Calculated properties

[r2SCAN ΔSCF] zinc-blende ZnSe in F-43m, Al on Zn's site, charge +1, atom: Se with 1 Al at 2.41 Å and 3 Zn at 2.51 Å, 2.4 Å from the defect (remark: such values missed their lab check, which had only other elements): core-level Se 3d binding-energy shift (relative to the perfect crystal) = 0.69 eV, initial-state part of the Se 3d shift (relative to the perfect crystal) = 0.65 eV, final-state (screening) part of the Se 3d shift (relative to the perfect crystal) = 0.04 eV
[PBEsol ΔSCF on r2SCAN geometries] zinc-blende GaAs in F4̄3m, (As_Ga–Se_As) defect complex, charge +1, atom: Se with 3 Ga at 2.45 to 2.46 Å and 1 As at 3.02 Å, part of the defect (remark: such values missed their lab check, which had only other elements; one k-point can split like atoms by about 0.3 eV): core-level Se 3d binding-energy shift (relative to Se on As's site at charge +1) = -0.75 eV